First-principles data

We ran rev-vdW-DF2 on Ta(NH2)(HF)F2 adsorbed on the N-terminated (10-11) surface of ε-TaN (remark: some starts fell apart, so it may be short-lived) and found that its intra-adsorbate Ta–N bond length is 2.36 Å and its length of the longest N-H bond within the adsorbed species is 1.04 Å.